First-principles data

When the (311) facet of copper germanide in Pm$\bar{3}$m, #221 (thickness t = 5.5 Å) is calculated with DFT (r2SCAN), the WF is 4.49 eV. Experimentally, Cu3Ge (ε1, orthorhombic, Pmmn) has a work function of 4.47 eV (film, epitaxial on c-plane sapphire, average, calibrated against HOPG, KPFM).
We ran DFT-PBEsol on the (100) facet of Re$_{3}$Ru in Imm2, #44 (thickness t = 6.8 Å) and found that its γ$_{surf}$ is 3.74 J/m².